According to r2SCAN ΔSCF, Mg on Hf's site next to a vacancy of O in monoclinic HfO2 [P21/c] (charge 0, on the O site with 3 Hf at 2.04 to 2.14 Å, atom: Hf with 6 O at 2.02 to 2.15 Å, 2.3 Å from the defect) (remark: such values missed their lab check, which had only other elements; the frozen core may make Hf's shifts 10 to 20% too large) has a Hf 4f core-level shift (CLS) referenced to the ideal bulk crystal of 0.25 eV, an initial-state Hf 4f binding-energy shift with respect to the pristine crystal of 0.23 eV and a core-hole screening component of the hafnium 4f XPS chemical shift vs. the defect-free crystal of 0.02 eV.
At the r2SCAN ΔSCF level, a vacancy on the O sublattice in hafnon (HfSiO$_4$) (charge +2, atom: Hf with 7 O at 1.99 to 2.27 Å, 2.3 Å from the defect) (remark: such values missed their lab check, which had only other elements; the frozen core may make Hf's shifts 10 to 20% too large) shows a Hf 4f core-level shift (CLS) referenced to the ideal bulk crystal of 0.84 eV, an initial-state Hf 4f binding-energy shift with respect to the pristine crystal of 0.84 eV and a core-hole screening component of the hafnium 4f XPS chemical shift vs. the defect-free crystal of 0.00 eV.